DFT results

Calculations on Fe6Al5Ga3 (space group Pm, No. 6) with HSE06 hybrid DFT yield a net magnetization of 0.94 μ_B/atom. With r2SCAN-L, we obtain for TiRhCoCu (space group F-43m) a net magnetization of 0.14 μ_B/atom. Calculations on MnCoAl (space group I4mm) with DFT (PBEsol) yield a net magnetization of 0.97 μ_B/atom. Calculations on MnCo (space group Pm-3m, No. 221) (uniaxially strained by +3% along [001]) with MS1 yield a net magnetization of 2.04 μ_B/atom. With HLE17, we obtain for Cr2O3 (space group Immm) (spins up-up-down) a net magnetization of 0.40 μ_B/atom. Calculations on Re3Se2Te4 (space group P-6m2, No. 187) with r2SCAN+rVV10 yield a net magnetization of 0.26 μ_B/atom. With r2SCAN meta-GGA, we obtain for Ti3Cu2In3 (space group P-62m, No. 189) a net magnetization of 0.12 μ_B/atom. With r2SCAN meta-GGA, we obtain for Co9AuSn2 (space group P-3m1) a net magnetization of 1.22 μ_B/atom. Calculations on MoFe2Pt3 (space group P4/mmm) (-2.4% biaxial strain in the (001) plane, other dimensions held) with OFR2 yield a net magnetization of 1.07 μ_B/atom. With BLYP, we obtain for C15 ZrFe2 (space group Fd-3m) a net magnetization of 1.06 μ_B/atom. Experiment gives it a saturation moment per atom of 1.04 μB (cubic Laves, polycrystal, 4.2 K, saturation magnetization). Calculations on PuIn2 (space group Fd-3m, No. 227) with r2SCAN meta-GGA yield a net magnetization of 1.99 μ_B/atom. Calculations on Mg2CoCu3O6 (space group Pm, No. 6) (parallel (FM) spin order) with r2SCAN meta-GGA yield a net magnetization of 0.17 μ_B/atom. Calculations on Sc4Fe3Pd (space group Cmmm, No. 65) (cell parameters taken from Sc4Ru3Pd) with DFT (PBEsol) yield a net magnetization of 0.21 μ_B/atom. Calculations on MnPtCu2 (space group I4/mmm) (spins up-up-down) with AM05 yield a net magnetization of 0.34 μ_B/atom. Calculations on Fe4CoGa5 (space group P4/mmm, No. 123) with rMS-RPBEl yield a net magnetization of 0.22 μ_B/atom. With DFT (PBEsol), we obtain for Mg2MnSe3 (space group Imm2) (at 4 GPa) a net magnetization of 0.83 μ_B/atom.